near-interface P vacancy, HfO2 on In-terminated (001) InP, 8.0 Å into the InP from interface 1, the upper cation-terminated (001) face of InP against HfO2, at a site bonded to 4 In by HSE (remark: one site in one model; a metastable level; not converged with the cell's size; this method missed its lab check; includes rebonding) → vertical charge transition level above the InP VBM (charge +2 → +1) 0.78 eV, E_rel (q: +2 → +1, after the vertical transition) 0.77 eV, ΔQ between the relaxed geometries of charge states +2 and +1 10.7 amu^½ Å